Task: estimate the ωB97M-V without VV10//ωB97X-D3(BJ) result for gaseous ZnEt2(NHMe2) (name: (dimethylamine)diethylzinc) (remark: not checked against measurements).
Answer: orientationally averaged static electronic polarizability 17.0 Å^3

Task: estimate the HSE06 ΔSCF on r2SCAN+rVV10 geometries result for a C atom (in C5HF6O2; bonded to H and 2 C) of reacted hexafluoroacetylacetone (enol) (split into C5HF6O2 (on In and Zn) and H (on O)) on bare a-InGaZnO4 (surface coverage 0.86 nm⁻²) (remark: its lab check passed, but had no case like this; one small patch, and a learned potential made the glass; other products may be lower).
Answer: binding energy E_b of the carbon 1s level with respect to the vacuum level of the surface without adsorbates (calibrated to one measured line) 291.10 eV

Q: What does CCSD(T)//ωB97X-D3(BJ) give for the gas-phase dissociative electron attachment e⁻ + Y(MeCp) → Y + MeCp⁻ (remark: not checked against measurements; a ground state's spin is unsure; an atom's spin-orbit lowering may be too small)?
A: The thermochemical threshold at 0 K is 2.55 eV.

Q: What does PBEsol + dilute-defect thermodynamics give for a Si-site vacancy (V_Si) in CaSi2 (space group No. 166) (site of multiplicity 6 and symmetry 3m, lowest such form found) (remark: the same calculation in r2SCAN missed its lab check on diffusion in compounds)?
A: The effective formation energy at 300 °C in the stoichiometric crystal is 1.08 eV, the Arrhenius formation energy at 300 °C in Ca-rich material (0.2 at.% excess Ca) is 0.00 eV and the Arrhenius formation energy at 300 °C in Si-rich material (0.2 at.% excess Si) is 1.50 eV.

Task: estimate the r2SCAN+rVV10 result for the 8-formula-unit perovskite SrHfO3 cell containing 1 Ca in place of Hf and 1 vacant O site (most stable configuration found, fully relaxed, P1 symmetry, pseudocubic a ≤ b ≤ c) (remark: this method missed its lab check).
Answer: a-axis soft-mode frequency 46 cm-1, soft-mode frequency along the b axis 206 cm-1, frequency of the soft mode polarized along c 73 cm-1, Δε_soft/ε_ion along a 0.15, relative contribution of the soft mode to the lattice dielectric constant along b 0.11 and ratio of the soft-mode dielectric strength to the ionic permittivity along c 0.09

Task: estimate the r2SCAN with a full core hole result for an O atom (neighbours In at 2.08 Å (which has 6 O), In at 2.08 Å (5 O), In at 2.21 Å (6 O)) in amorphous In-Ga-Zn oxide (In:Ga:Zn = 3:1:2) (defect-free, quenched sample 3, rearranged to a lower form, 1 eV broadening, energy scale calibrated to ZnO's measured peak) (remark: not checked against measurements; a learned potential made the glass).
Answer: X-ray absorption cross-section σ at O K-edge peak 1 of 3 0.89 Mb, X-ray absorption cross-section σ at the 2nd of 3 O K-edge peaks 0.75 Mb and O K-edge NEXAFS cross section at the 3rd of 3 maxima 0.66 Mb

Q: What does HISS give for the B-vacancy pair (B_Ge–V_Si) in zinc-blende Si0.5Ge0.5 (space group No. 216) (chemically ordered alloy, total spin moment of 0 μ_B in the +1 charge state and 1 μ_B in the 0 charge state) (remark: the carrier changes its orbital on the way; such barriers missed their lab check, and real ones can be far lower)?
A: The classical hole-capture energy barrier from the crossing of the configuration-coordinate curves, initial charge 0 is 0.02 eV.

Task: estimate the r2SCAN + transition-state theory with a kT/h prefactor result for near-interfacial V_O in model 2 of an amorphous SiO2/InGaZnO4 bilayer, both layers amorphous (0.5 Å into the amorphous InGaZnO4 from interface 2, total charge +2, reaction: H in the O vacancy + H on a nearby anion → the vacancy + H2) (remark: one path at one site in one model; an end point may not be fully relaxed; more than one step, with one saddle converged; not checked against measurements).
Answer: lg(k_f/s⁻¹), ZPE-corrected, at 125 °C -12.6, lg(k_f/s⁻¹), ZPE-corrected, at 400 °C -2.0, log10(k_rev/s⁻¹) with zero-point energy correction at 125 °C -16.3 and log10(k_rev/s⁻¹) with zero-point energy correction at 400 °C -4.1